Calculated properties

* initially bare monoclinic HfO2(-111), then modified (added HF: 0.8 per nm²), recoil ejection of Hf from the surface, kick along the outward normal to the Hf atom, which has 6 Hf-O and 1 Hf-F bonds to the surface and lies 1.71 Å below the highest atom, 1.31 nm² cell at 0 K, one trajectory after a recoil of 25.3 eV, the departing fragment being the kicked atoms with any ligands that hung on them, less any that have broken away: r²SCAN molecular dynamics kinetic energy associated with the fragment's normal velocity at 113.43 fs 2.03 eV, kinetic energy associated with the fragment's normal velocity at 146.25 fs 1.93 eV, kinetic energy associated with the fragment's normal velocity at 177.22 fs 3.21 eV, kinetic energy associated with the fragment's normal velocity at 206.95 fs 1.77 eV, kinetic energy associated with the fragment's normal velocity at 241.94 fs 1.62 eV
* Si0.5Ge0.5(100) with Si–Ge dimers carrying OH on the Si and H on the Ge, the Si end alternating from side to side along the row, recoil ejection of GeH from the surface, kick along the outward normal to the group GeH as a whole, which has 2 Ge-Ge and 1 Ge-Si bonds to the surface and whose Ge lies 2.09 Å below the highest atom, 1.22 nm² cell at 0 K, one trajectory after a recoil of 8.068 eV, the departing fragment being the kicked atoms with any ligands that hung on them, less any that have broken away: r²SCAN molecular dynamics kinetic energy associated with the fragment's normal velocity at 11.8 fs 7.15 eV, kinetic energy associated with the fragment's normal velocity at 23.8 fs 5.35 eV, kinetic energy associated with the fragment's normal velocity at 38.8 fs 3.38 eV, kinetic energy associated with the fragment's normal velocity at 57.61 fs 2.14 eV, kinetic energy associated with the fragment's normal velocity at 81.94 fs 1.37 eV, kinetic energy associated with the fragment's normal velocity at 108.11 fs 1.19 eV
* fluorinated α-Al2O3(0001), with 15.3 bridging F per nm², then modified (O replaced by 2 F: 0.7 per nm²), recoil ejection of AlF from the surface, E_recoil = 17.78 eV applied to AlF as a whole along the outward surface normal, 3 Al-F surface bonds, Al 1.63 Å below the topmost atom, 1.37 nm² cell, 0 K, single trajectory, desorbing fragment = kicked atoms and any ligands dragged along, minus those lost: r²SCAN molecular dynamics kinetic energy associated with the fragment's normal velocity at 6.27 fs 15.82 eV, kinetic energy associated with the fragment's normal velocity at 12.79 fs 11.98 eV, kinetic energy associated with the fragment's normal velocity at 20.15 fs 8.13 eV, kinetic energy associated with the fragment's normal velocity at 29.85 fs 4.71 eV, kinetic energy associated with the fragment's normal velocity at 43.74 fs 3.02 eV, kinetic energy associated with the fragment's normal velocity at 59.68 fs 2.09 eV
* rearranged form of amorphous Si3N4 with NH2 and NH, then modified (added HF: 3.4 per nm²), recoil ejection of Si from the surface, kick along the outward normal to the Si atom and not to its ligands, which has 3 Si-N and 1 Si-F bonds to the surface or its ligands and lies 2.02 Å below the highest atom, 1.16 nm² cell at 0 K, one trajectory after a recoil of 19.0 eV, the departing fragment being the kicked atoms with any ligands that hung on them, less any that have broken away: r²SCAN molecular dynamics (remark: a learned potential made the glass) kinetic energy associated with the fragment's normal velocity at 11.15 fs 5.88 eV, kinetic energy associated with the fragment's normal velocity at 23.89 fs 4.44 eV, kinetic energy associated with the fragment's normal velocity at 38 fs 3.52 eV, kinetic energy associated with the fragment's normal velocity at 54.08 fs 2.73 eV, kinetic energy associated with the fragment's normal velocity at 72.73 fs 2.15 eV, kinetic energy associated with the fragment's normal velocity at 91.89 fs 1.87 eV